r²SCAN+rVV10 with HSE06 band edges gives the monoclinic LaTaO4 (100)/cubic KTaO3 (110) interface a valence offset (film less substrate) of 1.07 eV and a conduction offset (film less substrate) of 2.64 eV.

r²SCAN with HSE06 band edges predicts that the PtGe2/GaP (100) metal-semiconductor junction (remark: this method failed a lab check: a barrier's change between two contacts on one III–V crystal; this method failed a lab check: a barrier's change between two nitrides or other such compounds on Si or Ge) has an electron barrier of 1.45 eV and a hole barrier of 0.79 eV.

r²SCAN+rVV10 predicts that the cubic LaNi2 (110)/cubic AlAs (110) interface has a shortest distance across of 2.30 Å and an interface dipole of -1.99 eV.

DFT-r2SCAN predicts that the VRh3/InGaP2 (001) metal-semiconductor junction has an interface energy of -0.09 J/m².

r²SCAN+rVV10 with HSE06 band edges predicts that the cubic MgS (100)/tetragonal Cu2CdGeSe4 (001) interface has a valence offset (film less substrate) of -1.34 eV and a conduction offset (film less substrate) of 1.66 eV.

r²SCAN+rVV10 predicts that the Al (111)–Ti-terminated 211 MAX-structured Ti2SC (0001) interface has a work of separation of 3.52 J/m², a work of adhesion (at most twice the metal's surface energy) of 2.06 J/m², a contact angle of 0 degrees and a spacing of 2.35 Å.

r²SCAN+rVV10 gives the trigonal SnSe2 (0001)/orthorhombic BaZnOS (001) interface a work of separation of 0.30 J/m², a shortest distance across of 3.36 Å and an interface dipole of 1.07 eV.

DFT-r2SCAN gives crystalline TaZrN2 on amorphous ZrO2 with 2 O/nm² between them (remark: a learned potential made the glass; this method failed its lab check) an effective work function of 3.704 eV.

HSE06+SOC predicts that Ga0.25Al0.75P/Ga0.0625Al0.9375P on a (110) GaP substrate has an electron barrier from the first layer into the second of -0.104 eV, a hole barrier from the first layer into the second of 0.100 eV, a calculated first layer's gap of 2.196 eV and a calculated second layer's gap of 2.192 eV.

r²SCAN+rVV10 gives Mo0.25W0.75Te2 on BiOBr (remark: unreliable, as it has next to no gap) a binding energy of 13.71 meV/Å², a spacing of 3.674 Å and an interface dipole of 0.029 eV.

HSE06+SOC gives AlSb0.1875As0.8125/Ga0.625In0.375As on a (001) In0.3125Ga0.6875As substrate an electron barrier from the first layer into the second of -0.559 eV, a hole barrier from the first layer into the second of -0.301 eV, a calculated first layer's gap of 1.615 eV and a calculated second layer's gap of 0.756 eV.

r²SCAN+rVV10 with HSE06 band edges gives the trigonal Ge2Sb2Te5 (0001)/orthorhombic ZrO2 (100) interface a valence offset (film less substrate) of 3.49 eV and a conduction offset (film less substrate) of -1.68 eV.

r²SCAN+rVV10 gives F-43m AgI(110) on I41/amd HfSiO4(101) a work of separation of 0.60 J/m², a shortest distance across of 2.34 Å and an interface dipole of 0.75 eV.

DFT-r2SCAN gives the crystalline Nb3ZrC4–amorphous ZrO2 interface, interfacial oxygen 7 nm⁻² (remark: a learned potential made the glass) a work function of the parted electrode of 5.622 eV.

r²SCAN+rVV10 predicts that the cubic NdS (100)/monoclinic TiS3 (001) interface has a shortest distance across of 2.73 Å and an interface dipole of -2.47 eV.

r²SCAN+rVV10 predicts that Fd-3m TiW(100) [bcc (100)] on P63mc AlN(10-10) (remark: this method failed a lab check: work of separation) has a work of separation of 2.79 J/m².

r²SCAN with HSE06 band edges predicts that the W2B/AlGaN2 (0001) metal-semiconductor junction (remark: this method failed its lab check) has an electron barrier of 1.28 eV and a hole barrier of 2.90 eV.

HSE06+SOC predicts that Al0.5625Ga0.4375As0.4375Sb0.5625/GaSb0.25As0.75 on a (001) InP substrate has an electron barrier from the first layer into the second of -0.748 eV, a hole barrier from the first layer into the second of -0.100 eV, a calculated first layer's gap of 1.449 eV and a calculated second layer's gap of 0.600 eV.

DFT-HSE06 gives the tetragonal ZnSnAs2 (110)/cubic CuI (110) interface (remark: not checked against measurements) a valence offset (film less substrate) of 0.21 eV and a conduction offset (film less substrate) of -1.67 eV.

r²SCAN+rVV10 with HSE06 band edges gives F-43m InSb(110) on P-4m2 InGaSb2(100) [zincblende (110)], fit 3 (remark: this method missed its lab check) a valence offset (film less substrate) of -0.05 eV and a conduction offset (film less substrate) of -0.07 eV.

r²SCAN+rVV10 with HSE06 band edges gives the Sb (01-12)/monolayer α-In2Se3 (tetrahedral In down) junction (remark: this method failed a lab check: a barrier's change between two contacts, against spectra) an electron barrier of 0.369 eV and a hole barrier of 1.169 eV.

HSE06+SOC predicts that Ge/GaP0.3125As0.6875 on a (110) ZnSe substrate (remark: this method failed a lab check: barrier for electrons) has an electron barrier from the first layer into the second of 0.126 eV.

r²SCAN+rVV10 gives P42/mnm IrO2(100) on P63/mmc MoTe2(0001) (remark: this method failed a lab check: work of separation) a work of separation of 0.60 J/m².

r²SCAN with HSE06 band edges gives crystalline Mo3WC4 on amorphous HfO2 (remark: a learned potential made the glass; doubtful) a hole barrier of 3.803 eV.